First-principles data

At the DD-RSH-CAM level, In on Bi's site in Aurivillius-phase SrBi2Ta2O9 [Cmc21] (remark: a further charge may be stable) shows a highest stable charge state of 0.00 e. According to HSE06, a substitutional calcium impurity at the gallium site in corundum-type Ga2O3 (remark: the carriers may be the host's own; a charge may not be stable; not checked against measurements) has a highest stable charge state of 2 e. At the DD-RSH-CAM level, a substitutional sodium impurity at the aluminum site in luzonite Ga0.75Al0.25As (alloy with ordered site occupancies) shows a highest stable charge state of 0.00 e and a lowest stable charge state q of -2 e. According to DD-RSH-CAM, a substitutional cerium impurity at the dysprosium site in C-type Dy2O3 (at the 8a Wyckoff position with 6 O nearest neighbours, average distance 2.28 Å) (remark: not checked against measurements) has a highest stable charge state of 1 e and a lowest stable charge state q of -1 e.